Calculations on Ga5BN4P2 (space group P3m1) with DFT-r2SCAN yield a density of 5.144 g/cm³, a mean distance to the nearest neighbour of 1.927 Å, a lattice constant a of 3.284 Å, a lattice constant c of 16.50 Å and a mean distance from the P site to its first shell of neighbours of 2.151 Å.
With DFT-PBEsol, we obtain for CNbTa (space group P2/m) (biaxially strained by -1% in the (001) plane) a density of states within about 0.2 eV of the Fermi level of 0.329 states/eV per atom, an energy relative to the unstrained cell of 4.705 meV/atom and a mean in-plane stress, positive in tension of -5.014 GPa.
With DFT (LDA), we obtain for NiRu3 (space group Pmmm) (biaxially strained by +2% in the (001) plane) a density of states within about 0.2 eV of the Fermi level of 1.214 states/eV per atom and a mean Fermi velocity of 3.762 10⁵ m/s.
Calculations on Al2CoIr (space group P4/mmm) (with the lattice vectors of CoAgAl2) with DFT-PBEsol yield a density of states within about 0.2 eV of the Fermi level of 0.499 states/eV per atom, a Drude plasma energy (mean over directions) of 5.432 eV, a Drude plasma energy (in the basal plane) of 4.878 eV, a Drude plasma energy (along c) of 6.397 eV, a resistivity times mean free path, ρλ (mean over directions) of 10.26 10⁻¹⁶ Ω m² and a resistivity times mean free path, ρλ (in the basal plane) of 13.33 10⁻¹⁶ Ω m².
Calculations on Al2BaHfO6 (space group P4/mmm) with MACE-MPA-0 (machine-learned potential) yield an elastic constant C44 of 94.05 GPa, a Poisson's ratio (Hill average) of 0.286, a longitudinal speed of sound in a polycrystal of 6.481 km/s, a transverse speed of sound in a polycrystal of 3.549 km/s and an elastic Debye temperature of 532.2 K.
With DFT-PBEsol, we obtain for lanthanum vanadite (LaVO3) (space group Pm-3m) (remark: not the ground state; doubtful) a spin polarisation near the Fermi level of 23.22 % and a largest spin moment on one atom of 0.483 μB. When LaVO3 (distorted perovskite) is measured, the ordered moment is 1.3 μB (for V, 4.2 K, neutron diffraction).
With rev-vdW-DF2, we obtain for Ge4STe3 (space group Pm) (+4.5% biaxial strain in (010), no Poisson relaxation) a hole mass (harmonic mean over directions) of 0.241 m_e and a mean in-plane stress, positive in tension of 1.670 GPa.
With DFT-PBEsol, we obtain for HfMoO5 (space group I4mm) (at 2.5 GPa) a change in volume of -1.879 %.